We ran r2SCAN+rVV10 shifted to the HSE06 gap on Li4IBrCl2 (Pmn2_1, orthorhombic) and found that its refractive index at long wavelengths is 1.69, its electronic permittivity is 2.86, its refractive index at 589 nm is 1.72, its birefringence at long wavelengths is 0.013, its birefringence at 589 nm is 0.015 and its Abbe number is 38.

We ran r2SCAN+rVV10 shifted to the HSE06 gap on RbMgSbS3 (P2_1/m, monoclinic) and found that its refractive index at long wavelengths is 2.34, its electronic permittivity is 5.46, its refractive index at 589 nm is 2.55, its birefringence at long wavelengths is 0.399, its birefringence at 589 nm is 0.578 and its onset of direct absorption at 1 per μm is 2.66 eV.

When RbKSiSeS2 (C2/m, monoclinic) is calculated with r2SCAN+rVV10 shifted to the HSE06 gap, the refractive index at long wavelengths is 1.94, the electronic permittivity is 3.75, the refractive index at 589 nm is 1.99, the birefringence at long wavelengths is 0.125, the birefringence at 589 nm is 0.149 and the Abbe number is 22.

We ran r2SCAN+rVV10 shifted to the HSE06 gap on InSiTe3 (P-31m, trigonal) and found that its refractive index at long wavelengths is 3.32, its electronic permittivity is 11.0, its refractive index at 589 nm is 3.88, its birefringence at long wavelengths is 0.313, its birefringence at 589 nm is 1.108 and its onset of direct absorption at 1 per μm is 1.59 eV.

We ran r2SCAN shifted to the HSE06 gap on RbK2LuV2O8 (P-3m1) and found that its refractive index at long wavelengths is 1.84, its electronic permittivity is 3.39, its refractive index at 589 nm is 1.88, its birefringence at long wavelengths is 0.062, its birefringence at 589 nm is 0.066 and its Abbe number is 29.

We ran r2SCAN+rVV10 shifted to the HSE06 gap on Ra2MgAs2 (Ibam, orthorhombic) and found that its refractive index at long wavelengths is 2.85, its electronic permittivity is 8.11, its refractive index at 589 nm is 3.47, its birefringence at long wavelengths is 0.126, its birefringence at 589 nm is 0.246 and its onset of direct absorption at 1 per μm is 1.42 eV.

When MgNbIrZn (F-43m, cubic) is calculated with r2SCAN shifted to the HSE06 gap, the refractive index at long wavelengths is 4.70, the electronic permittivity is 22.1, the refractive index at 589 nm is 7.98, the onset of direct absorption at 1 per μm is 1.64 eV, the calculated onset above band gap is 0.35 eV and the onset of direct absorption at 10 per μm is 1.83 eV.

When C7H7AgO3S (P21/c) is calculated with r2SCAN+rVV10 shifted to the HSE06 gap, the refractive index at long wavelengths is 1.77, the electronic permittivity is 3.12, the refractive index at 589 nm is 1.80, the birefringence at long wavelengths is 0.205, the birefringence at 589 nm is 0.229 and the Abbe number is 33.

We ran r2SCAN+rVV10 shifted to the HSE06 gap on AgTcH2Cl8 (P-1, triclinic) and found that its refractive index at long wavelengths is 2.46, its electronic permittivity is 6.08, its refractive index at 589 nm is 1.97, its birefringence at long wavelengths is 0.838, its birefringence at 589 nm is 0.613 and its onset of direct absorption at 1 per μm is 1.05 eV.

When HfZrON2 (I4mm, tetragonal) is calculated with r2SCAN shifted to the HSE06 gap, the refractive index at long wavelengths is 2.21, the electronic permittivity is 4.89, the refractive index at 589 nm is 2.31, the birefringence at long wavelengths is 0.252, the birefringence at 589 nm is 0.334 and the Abbe number is 14.

We ran r2SCAN+rVV10 shifted to the HSE06 gap on KGdZnSe3 (Cmcm, orthorhombic) and found that its refractive index at long wavelengths is 2.34, its electronic permittivity is 5.49, its refractive index at 589 nm is 2.49, its birefringence at long wavelengths is 0.119, its birefringence at 589 nm is 0.158 and its Abbe number is 12.

We ran r2SCAN+U shifted to the HSE06 gap on Ba4Sn3VO12 (I4/mmm) and found that its refractive index at long wavelengths is 2.03, its electronic permittivity is 4.12, its refractive index at 589 nm is 2.08, its birefringence at long wavelengths is 0.047, its birefringence at 589 nm is 0.055 and its Abbe number is 31.